Simulation summary

Compound	Symmetry	Method	Static permittivity
Ga2AlBP4	I-42m	r2SCAN+D3(BJ)	10.7